{"formula": "orthorhombic SV5W4", "sg": "Amm2, No. 38", "xc": "DFT (PBEsol)", "G [GPa]": 110, "E [GPa]": 287}
{"formula": "monoclinic N11Tb6Zr6", "sg": "Cm, No. 8", "xc": "DFT (r2SCAN)", "remark": "4f moments left out", "net magnetic moment μ [μB per atom]": 0.0}
{"formula": "hcp Cu", "sg": "P63/mmc", "case": "(0001) surface", "xc": "DFT (r2SCAN)", "surface formation energy [J/m²]": 1.6, "experimental value": "Cu (Fm-3m): mean surface energy = 1.65 J/m² (solid-vapour)"}
{"formula": "eta-carbide-type Ir2OTi4(311) slab", "xc": "DFT (r2SCAN)", "surface formation energy [J/m²]": 2.3}
{"formula": "rhombohedral ordered SrTe0.4S0.6", "sg": "R-3m, No. 166", "xc": "hybrid DFT (HSE06)", "theoretical band gap [eV]": 2.2}
{"formula": "Tl2Pb2Te3", "sg": "R-3m", "xc": "r2SCAN+rVV10", "volumetric mass density [g/cm³]": 8.32, "energy relative to competing phases [meV/atom]": 19, "E_coh [eV per atom]": 3.05}
{"formula": "monoclinic Cu3Mg2O6Ta", "sg": "C2/m, No. 12", "xc": "DFT (r2SCAN)", "volume per atom [Å^3/atom]": 12}
{"formula": "tetragonal CuLaPd5Sn", "sg": "P4/mmm, No. 123", "xc": "DFT (r2SCAN)", "volume per atom [Å^3/atom]": 17}
{"formula": "Nb2Fe2CoSi", "sg": "Cmcm", "xc": "DFT (r2SCAN)", "highest magnetic moment on any atom [Bohr magnetons]": 2.49, "magnetization [T]": 0.00, "magnitude of the spin polarisation of the Fermi-level density of states [%]": 0.00, "energy gain of the FM state over the most stable alternative spin configuration [meV per magnetic atom]": -8}
{"formula": "tetragonal AsBeK", "sg": "P4/nmm, No. 129", "xc": "HSE06+D3", "volume per atom [Å^3/atom]": 19}
{"formula": "monoclinic C30CuHf12Ta24", "sg": "C2/m, No. 12", "case": "nonmagnetic calculation", "xc": "DFT (r2SCAN)", "formation enthalpy [eV per atom]": -0.8}
{"formula": "monoclinic ordered Hg1.5Cd0.5In1.5Ga1.5Sn2P7", "sg": "C2, No. 5", "xc": "r2SCAN+rVV10", "net magnetic moment μ [μB per atom]": 0.0}
{"formula": "Rh2CuAuZn2Ge", "sg": "Imm2", "xc": "DFT (r2SCAN)", "volume per atom [Å^3/atom]": 14}
{"formula": "monoclinic CaO9Si4", "sg": "C2, No. 5", "xc": "DFT (r2SCAN)", "bulk elastic modulus [GPa]": 155}
{"formula": "Y4Al2O9", "sg": "P21/c", "case": "(011) surface", "xc": "DFT (r2SCAN)", "surface formation energy [J/m²]": 1.4}
{"formula": "triclinic Ag2BiBr2F3(011) slab", "sg": "P-1, No. 2", "xc": "DFT (r2SCAN)", "surface formation energy [J/m²]": 0.2}
{"formula": "Ba4AgMo5O20", "sg": "P-1", "xc": "r2SCANh", "formation enthalpy [eV per atom]": -2.4}
{"formula": "tetragonal ClOSm", "sg": "P4/nmm, No. 129", "xc": "DFT (r2SCAN)", "stabilisation energy of the self-trapped hole relative to the delocalised hole [eV]": 0.53, "self-trapped hole level depth [eV]": 1.36}
{"formula": "orthorhombic BiLaOS2", "sg": "Pmn2_1, No. 31", "xc": "r2SCAN+D4", "volume per atom [Å^3/atom]": 23}
{"formula": "orthorhombic Cu5In2O10Sc3", "sg": "C222_1, No. 20", "xc": "hybrid DFT (HSE06)", "theoretical minimum direct band gap [eV]": 3.07, "theoretical band gap in the presence of spin-orbit coupling [eV]": 3.02}
{"formula": "hexagonal BeNNa", "sg": "P6_3/mmc, No. 194", "xc": "hybrid DFT (HSE06)", "theoretical band gap [eV]": 2.3}
{"formula": "rhombohedral Be3NiZn2", "sg": "R-3m, No. 166", "xc": "DFT (r2SCAN)", "bulk elastic modulus [GPa]": 140}
{"formula": "orthorhombic Ca2MgSe2Te", "sg": "Immm, No. 71", "xc": "r2SCAN+rVV10", "volume per atom [Å^3/atom]": 26}
{"formula": "monoclinic Ga19O40SbSn5(001) slab", "sg": "Cm, No. 8", "xc": "DFT (r2SCAN)", "surface formation energy [J/m²]": 1.2}
{"formula": "triclinic ordered MgIn0.2Al1.8Te4", "sg": "P1, No. 1", "xc": "r2SCAN+rVV10", "net magnetic moment μ [μB per atom]": 0.0}
{"formula": "monoclinic Ba4P2S(11-2) slab", "sg": "Cc, No. 9", "xc": "r2SCAN+rVV10", "remark": "may be polar", "surface formation energy [J/m²]": 0.7}
{"formula": "monoclinic IrMgO8SbSnZn", "sg": "P2_1, No. 4", "xc": "DFT (r2SCAN)", "bulk elastic modulus [GPa]": 134}
{"formula": "triclinic AsBe4GdHg15Se19", "sg": "P1, No. 1", "xc": "r2SCAN+rVV10", "volumetric mass density [g/cm³]": 7.71, "energy relative to competing phases [meV/atom]": 68, "E_coh [eV per atom]": 2.55}
{"formula": "trigonal C3Cl2Mg4N6", "sg": "P-3m1, No. 164", "xc": "r2SCAN+rVV10", "formation enthalpy [eV per atom]": -1.1}
{"formula": "orthorhombic F2KNO", "sg": "Pnma, No. 62", "xc": "r2SCANh", "net magnetic moment μ [μB per atom]": 0.0}
{"formula": "monoclinic O8Sn3Ti", "sg": "P2, No. 3", "xc": "G0W0 from r2SCAN", "offset of the lowest direct bandgap above the fundamental bandgap in one-shot GW before excitonic corrections [eV]": 0.05}
{"formula": "hexagonal BeH2SiSr2", "sg": "P6_3/mmc, No. 194", "xc": "r2SCAN+rVV10", "G [GPa]": 37, "E [GPa]": 89}